First-principles data

Formula; Functional; Remark; Density [g/cm³]; Young's modulus [GPa]; Mean coordination; Mean bond length [Å]; Formation energy [eV/atom]
amorphous Sb29Ge23S24Se24; r2SCAN+rVV10; a learned potential made the glass; 4.591; 23.3; 2.80; 2.524; -0.125